Computed values

We ran PET-OMAD-S (machine-learned potential) on Ag_{Ta}[0] in AgTaO3 (R-3c) (30-atom supercell, elemental reference states) and found that its formation energy is 11.4 eV.
We ran r²SCAN on Sc_{Ti} in FeB-type TiB (site fraction 1/16) and found that its lattice constant a is 6.136 Å, its lattice constant b is 3.059 Å, its lattice constant c is 4.581 Å, its mean distance from the doped site to its 7 nearest neighbours is 2.438 Å and its change in volume per atom is 1.431 %.